formula  space group  system  method  remark  result
WSSe  R3m, no. 160  -  PET-OMat-S (machine-learned potential)  doubtful: it includes the strain energy of another functional's geometry  ΔEf -0.65 eV/atom
MoSe2  -  sheet  DFT-PBE  -  electron effective mass 0.53 m_0
RbAuSe  Cmcm  -  DFT-PBEsol  without LO-TO splitting  highest-frequency Γ mode without LO–TO splitting 236 cm⁻¹
Cd2ZnS2Se  P3m1  -  WC  -  computed smallest direct gap 0.460 eV